Computed values

| formula | case | method | remark | intrinsic-atomic-orbital (IAO) charge of In (ground state) [e] |
|---|---|---|---|---|
| a-HfO2/a-In2O3 stack | In atom (bonded to 5 O at 2.03 to 2.24 Å; 2.9 Å from the defect's centre; 2.5 Å into the amorphous In2O3 from the interface) at an O vacancy with added NH (charge +5; spin moment 1 μB; 1.3 Å into the amorphous In2O3 from the interface) in a stack | HSE06 hybrid DFT | one small model of the interface; includes a wider rearrangement of the stack; atoms move off their sites; the passivant doesn't stay bonded at the defect | 1.25 |
| amorphous Al2O3 on amorphous InGaZnO4 | In atom (bonded to 5 O at 2.08 to 2.44 Å; 2.4 Å from the defect's centre; 6.0 Å into the amorphous InGaZnO4 from the other interface) at an O vacancy with added F (charge +1; 6.0 Å into the amorphous InGaZnO4 from the interface) in a stack | HSE06 hybrid DFT | one small model of the interface; includes a wider rearrangement of the stack | 1.12 |